Simulation summary

When Hf0.5Zr0.5O2 in space group Pca2₁ (No. 29) ((011) film, 0% biaxial strain, one Hf16Zr16O64 SQS) is calculated with DFT-r2SCAN (remark: not checked against measurements), the average clamped static dielectric constant is 23.6, the out-of-plane static dielectric constant at fixed strain is 25.2, the orientationally averaged ε_∞ is 4.88, the long-axis (a) static dielectric constant, strain-clamped is 20.5, the ε_b at fixed strain (static) is 25.8 and the low-frequency dielectric constant along [001], the polar axis, at constant strain is 24.6.
When rutile TiO2 ((100) film strained 25% of the way to the lattice of RhO2, space group Pnnm, the ideal rutile cell's axes, single domain at 0 K and fixed strain) is calculated with r2SCAN+rVV10 with PBEsol's Born charges and ε∞ (remark: this method missed its lab check; functionals disagree on whether it's polar; undoped rutile TiO2 comes out much too soft), the Tr(ε_static)/3 is 580, the static dielectric constant ε_s normal to the film plane is 372, the static dielectric constant ε_0 in the a direction is 372, the static permittivity ε_b is 348 and the static relative permittivity along the c axis is 1020.
When polar orthorhombic (Pca21) ZrO2 with Sr on 3.12% of the cation sites and Mo on 3.12% of the cation sites (zero stress, one Zr30SrMoO64 special quasirandom structure (SQS)) is calculated with DFT-r2SCAN, the average clamped static dielectric constant is 29.3, the long-axis (a) static dielectric constant, strain-clamped is 23.0, the ε_b at fixed strain (static) is 31.3 and the low-frequency dielectric constant along [001], the polar axis, at constant strain is 33.7.
When tetragonal (P42/nmc) HfO2 with Ba on 3.12% of the cation sites and compensating vacancies on 1.56% of the O sites (clamped to the polar phase's (111) plane at +1% biaxial strain, in its own lowest orientation, one quasi-random Hf31BaO63 cell) is calculated with DFT-r2SCAN (remark: the same calculation in r2SCAN+rVV10 missed its lab check; the tetragonal cell is distorted, and is tetragonal only on average), the average clamped static dielectric constant is 31.4, the out-of-plane static dielectric constant (constant strain, fourfold axis ~55° from the surface normal) is 25.9, the lowest principal static dielectric constant at constant strain is 25.2, the intermediate principal clamped static permittivity ε^S is 30.2 and the maximum principal value of the clamped static dielectric tensor (constant strain) is 38.8.